Calculated properties

Si-I, substitutional Pt complexed with substitutional As (PtSi–AsSi), charge -1, spin 1, about C3v symmetry, nucleus: Si with 3 Si at 2.34 to 2.36 Å and 1 As at 2.37 Å, 3.88 Å from the atom with the most spin, mean of 3 alike by DD-PBE0 on HSE06 geometries (remark: the ground state is unsure; sensitive to the k-mesh; rough, as it's sensitive to the k-mesh; the isotropic part lacks core polarization) → isotropic hyperfine constant a(²⁹Si) -9.32 MHz, silicon-29 dipolar hyperfine coupling constant (A∥ − A_iso)/2 -1.13 MHz